DFT results

cubic BAs in F-43m, Na_{i} diffusion, path: the lowest for long-range travel, charge +1 by HSE (remark: not checked against measurements) → migration barrier 2.02 eV, migration volume (positive if pressure raises the barrier) 3.2 Å³, slope of the migration barrier with tensile biaxial strain in the (001) plane -45 meV/%, slope of the migration barrier with tensile strain under uniaxial stress along [110] (minimum over orientations) -84 meV/%, slope of the migration barrier with tensile strain under uniaxial stress along [110] (maximum over orientations) 40 meV/%
bare (0001) face of ruthenium, reaction Hf(NMe2)4 → Hf(NMe2)3* + NMe2* (Hf(NMe2)4 = tetrakis(dimethylamido)hafnium) at a full inhibitor layer of butylphosphonic acid (bound by BuPO3H2 → PC4H10O3* + ½ H2; 5.7 per nm²), less one molecule per cell,, in-plane cell area 1.57 nm² by r²SCAN+rVV10 (remark: not checked against measurements; a surface atom is drawn up, over an unknown barrier; from a constrained structure, not a true saddle; the reference layer relaxed to a lower form) → transition-state energy (relative to the separated reactants) 5.82 eV, activation barrier (from the adsorbed state) 6.45 eV, shift of the transition-state energy by the inhibitor (inhibited less uninhibited surface, each at its best site) 9.01 eV